DFT results

monoclinic LiV2O4 (P2/m) by MACE-MPA-0 (machine-learned potential) => total-energy difference E − E_P21/m 7.92 meV/atom
WMo (Cmmm) by EAM (force field) => total-energy difference E − E_P21/m 0.75 meV/atom
cubic MoAg (Pm-3m) by PW91 (remark: doubtful: it includes the strain energy of another functional's geometry) => total-energy difference E − E_P21/m 562.5 meV/atom
orthorhombic MoO3 (molybdenum trioxide) (Cmcm) by PET-OMat-S (machine-learned potential) (remark: doubtful: it includes the strain energy of another functional's geometry) => total-energy difference E − E_P21/m 4.69 meV/atom
NaOH (R3m) by r2SCAN+D4 => total-energy difference E − E_P21/m 36.93 meV/atom
rhombohedral Mg3ZnO4 (R-3m) by PBE => total-energy difference E − E_P21/m 1.79 meV/atom
monoclinic AsP2 (C2/m) by PBE+D3 (remark: doubtful: it includes the strain energy of another functional's geometry) => total-energy difference E − E_P21/m -51.37 meV/atom
monoclinic BaSb2 (C2/m) by LDA (remark: doubtful: it includes the strain energy of another functional's geometry) => total-energy difference E − E_P21/m 72.81 meV/atom